Formula & Symmetry & Functional & Electron effective mass [m_0] \\
\hline
Ra2AcOsO6 & Fm-3m & r2SCAN & 0.92 \\
Cl6 Hf1 Te4 & P$\bar{1}$ & r2SCAN+rVV10 & 1.40 \\
Br4 Ga1 La1 & C2/m & r2SCAN+rVV10 & 2.10 \\
Ca3 Ir1 O6 & P2$_1$/c & r2SCAN & 1.30 \\
Ir1 S6 Sb3 & P2$_1$/m & r2SCAN+rVV10 & 0.69 \\
Bi6 Nb3 O18 Sc1 & P1 & r2SCAN & 1.30 \\
O2 Pm1 Pr1 S1 & P3m1 & r2SCAN & 0.67 \\
B1 Br2 Cs1 F4 Pb1 & P$\bar{4}$m2 & r2SCAN+rVV10 & 0.80 \\
Bi2 Sc1 Te6 Tl3 & C2/m & r2SCAN+rVV10 & 0.33 \\
Ba1 O3 Pt1 & C2/m & r2SCAN & 1.30 \\
Cs2EuBr4 & I4/mmm & r2SCAN+rVV10 & 0.54 \\
Cm(CN2)F & Cmcm & r2SCAN & 1.40 \\
Li1 Rb1 Se5 U2 & I4/mcm & r2SCAN+rVV10 & 3.80 \\
CuC$_5$NH$_3$I$_4$ & P$\bar{1}$ & r2SCAN+rVV10 & 1.50 \\
Na2 S4 Si1 Zn1 & I$\bar{4}$ & r2SCAN & 0.32 \\
Au1 Sb1 Se2 & R$\bar{3}$m & r2SCAN+rVV10 & 0.24 \\
F11 Hf1 In2 & Ibam & r2SCAN & 29.00 \\
chalcopyrite BeSnP$_2$ & - & r2SCAN & 0.35 \\
SnS2 & R-3m & r2SCAN+rVV10 & 0.41 \\
Hf1 K2 Ni2 Se4 & P$\bar{1}$ & r2SCAN & 0.52 \\
ordered Mg$_{0.25}$Zn$_{0.75}$Te & I$\bar{4}$2m & r2SCAN+rVV10 & 0.15 \\
Br4 Mn1 V1 & P2/m & r2SCAN+U+rVV10 & 6.20 \\
Cu1 Ir1 O6 Te1 & P$\bar{3}$1c & HSE06 & 0.65 \\
orthorhombic FeSe$_2$ & - & r2SCAN & 1.60 \\